hcp Pb(0001) surface [No. 194], 14.9 Å thick film; PET-OMat-S (machine-learned potential); surface energy: 0.25 J/m² [measured: Pb (Fm-3m): mean surface energy 0.56 J/m² (generally measured just below the melting point)]
S phase (Al2CuMg), (001) surface, 14.2 Å thick film; PBE+D3(BJ) (remark: doubtful: it includes the strain energy of another functional's geometry); surface energy: 1.85 J/m²
rutile SnO2(100) surface [No. 136], 11.9 Å thick film; PW91 (remark: doubtful: it includes the strain energy of another functional's geometry); surface energy: 1.10 J/m²
Al2InP3(100) surface [No. 44], 4.0 Å thick film; GGA-PBEsol; surface energy: 0.72 J/m²
Ir(001) surface, 7.7 Å thick film; GGA-PBEsol; surface energy: 3.33 J/m²
PtGe2(100) surface [No. 58], 14.4 Å thick film; GGA-PBE (remark: doubtful: it includes the strain energy of another functional's geometry); surface energy: 1.40 J/m²
Al5Ni3Fe2(010) surface [No. 12], 4.0 Å thick film; GGA-PBEsol (remark: doubtful); surface energy: 2.30 J/m²
TaW(100) surface [No. 65], 12.8 Å thick film; PET-MAD-S 1.6 (machine-learned potential); surface energy: 3.51 J/m²